DFT results

We ran DFT (r2SCAN) on Ti<sub>2</sub>CrRh<sub>9</sub> (P4/mmm, tetragonal) and found that its compression modulus is 246 GPa.
We ran DFT (r2SCAN) on Y<sub>4</sub>Rh<sub>7</sub>Bi<sub>6</sub> (Im-3m, cubic) and found that its compression modulus is 118 GPa.
When TaNb6Ru (I4/mmm) is calculated with DFT (r2SCAN), the compression modulus is 196 GPa.
We ran DFT (r2SCAN) on Mg<sub>4</sub>Rh<sub>3</sub>Ag (R-3m, rhombohedral) and found that its compression modulus is 113 GPa.
When Sr3Nb2MoO9 (P-3m1) is calculated with r2SCAN+U, the compression modulus is 177 GPa.
When RuRh<sub>2</sub>Ge<sub>4</sub> (C2/m, monoclinic) is calculated with DFT (r2SCAN), the compression modulus is 127 GPa.
When CaLa2Ru6P6 (Immm) is calculated with DFT (r2SCAN), the compression modulus is 108 GPa.
When Eu3NbO6 (P21/c) is calculated with DFT (r2SCAN), the compression modulus is 139 GPa.
When La<sub>3</sub>Mg<sub>2</sub>Au<sub>3</sub>In (Amm2, orthorhombic) is calculated with DFT (r2SCAN), the compression modulus is 67 GPa.
When Cu5Sn (C2/m) is calculated with DFT (r2SCAN), the compression modulus is 137 GPa.
When AgNiCoF<sub>6</sub> (C2/c, monoclinic) is calculated with r2SCAN+U, the compression modulus is 55 GPa.
When C<sub>12</sub>H<sub>19</sub>NO<sub>3</sub> (P1, triclinic) is calculated with r2SCAN+rVV10, the compression modulus is 11 GPa.
When ScTi<sub>2</sub>Zn<sub>3</sub> (P4/mmm, tetragonal) is calculated with DFT (r2SCAN), the compression modulus is 104 GPa.
When Sc<sub>4</sub>Ga<sub>2</sub>CN (P-3m1, trigonal) is calculated with DFT (r2SCAN), the compression modulus is 106 GPa.
When YScIrO<sub>6</sub> (P-31c, trigonal) is calculated with DFT (r2SCAN), the compression modulus is 154 GPa.
We ran r2SCAN+rVV10 on BaAg2SiTe2Se2 (C2) and found that its compression modulus is 33 GPa.
We ran r2SCAN+rVV10 on SnClF (Pnma) and found that its compression modulus is 21 GPa.
When Ca<sub>3</sub>Be<sub>2</sub>TiSi<sub>2</sub>As<sub>6</sub>O<sub>20</sub> (P-3c1, trigonal) is calculated with DFT (r2SCAN), the compression modulus is 66 GPa.
When Ba<sub>3</sub>Mn<sub>2</sub>TiO<sub>9</sub> (P6<sub>3</sub>/mmc, hexagonal) is calculated with r2SCAN+U, the compression modulus is 150 GPa.
When Ti<sub>6</sub>Zn<sub>5</sub>In (Immm, orthorhombic) is calculated with DFT (r2SCAN), the compression modulus is 112 GPa.
When ordered Mg<sub>2.5</sub>Zn<sub>0.5</sub>Cu<sub>2</sub> (P4/mmm, tetragonal) is calculated with DFT (r2SCAN), the compression modulus is 72 GPa.
When CaMg<sub>2</sub>Au<sub>4</sub>Al (R-3m, rhombohedral) is calculated with DFT (r2SCAN), the compression modulus is 68 GPa.
When Sr<sub>2</sub>SiS<sub>4</sub> (P2<sub>1</sub>/m, monoclinic) is calculated with DFT (r2SCAN), the compression modulus is 38 GPa.
We ran DFT (r2SCAN) on TiZnGaAl (Pmmm) and found that its compression modulus is 118 GPa.
When CuVF<sub>6</sub> (P-1, triclinic) is calculated with DFT (r2SCAN), the compression modulus is 30 GPa.
When ordered Cu<sub>3</sub>Ga<sub>0.5</sub>Al<sub>0.5</sub> (Pmm2, orthorhombic) is calculated with DFT (r2SCAN), the compression modulus is 151 GPa.
We ran DFT (r2SCAN) on RhGe13Si17P (Pm) and found that its compression modulus is 88 GPa.
When SrMgGaAl2 (Imm2) is calculated with DFT (r2SCAN), the compression modulus is 53 GPa.
We ran DFT (r2SCAN) on La<sub>2</sub>RuIr<sub>3</sub>Sb<sub>4</sub> (P-4m2, tetragonal) and found that its compression modulus is 141 GPa.
We ran DFT (r2SCAN) on Ni<sub>2</sub>AuGa<sub>2</sub> (P4/mbm, tetragonal) and found that its compression modulus is 163 GPa.
We ran DFT (r2SCAN) on Zr<sub>3</sub>NiPtAuAl<sub>3</sub> (P-6, hexagonal) and found that its compression modulus is 152 GPa.
When SrSb2 (P21/m) is calculated with r2SCAN+rVV10, the compression modulus is 37 GPa.